revPBE gives TiZrBiNaO6 (No. 8) (remark: doubtful: it includes the strain energy of another functional's geometry) a heat of formation of -2.35 eV/atom.

GGA-PBEsol gives CrNaS2 (No. 164) a heat of formation of -0.96 eV/atom.

GGA-PBE predicts that SrIn2S4 (Cccm) has a heat of formation of -1.04 eV/atom.

r²SCAN predicts that Ge3Sn (No. 12) (remark: doubtful: it includes the strain energy of another functional's geometry) has a heat of formation of 0.08 eV/atom.

SevenNet-l3i5+D3(BJ) (machine-learned potential) predicts that Ag2Na3Cl5 (No. 12) has a heat of formation of -1.37 eV/atom.

PET-OMat-S+D3(BJ) (machine-learned potential) gives AlIn3S6 (No. 146) a heat of formation of -0.78 eV/atom.

GGA-PBE predicts that TaZrC2 (No. 166) (remark: doubtful: it includes the strain energy of another functional's geometry) has a heat of formation of -0.87 eV/atom.

GGA-PBEsol predicts that Al2B4P5N (No. 21) has a heat of formation of -0.16 eV/atom.

GGA-PBE predicts that GaAlN2 (No. 115) (remark: doubtful: it includes the strain energy of another functional's geometry) has a heat of formation of -0.92 eV/atom.

PET-OMat-S (machine-learned potential) predicts that Ni2Pd (No. 15) has a heat of formation of 0.03 eV/atom.

GGA-PBEsol gives Pd2GeSi (No. 123) (remark: doubtful: it includes the strain energy of another functional's geometry) a heat of formation of -0.36 eV/atom.

GGA-PBEsol predicts that Ga3InHg2Se8 (No. 5) has a heat of formation of -0.47 eV/atom.

rSCAN gives hexagonal perovskite NiRbCl3 (remark: doubtful: it includes the strain energy of another functional's geometry) a heat of formation of -1.54 eV/atom.

optB88-vdW gives MoWTe4 (No. 11) a heat of formation of -0.15 eV/atom.

revTPSS predicts that Li4ZrTiSi2O10 (P4mm) (remark: doubtful: it includes the strain energy of another functional's geometry) has a heat of formation of -2.77 eV/atom.

GGA-PBEsol gives a sheet of SnGeS2Se2 (remark: doubtful: it includes the strain energy of another functional's geometry) a heat of formation of -0.26 eV/atom.